First-principles data

[DFT-r2SCAN] technetium iron silicide Tc2FeSi (space group Fm-3m, No. 225): net magnetic moment μ = 0.0 μ_B/atom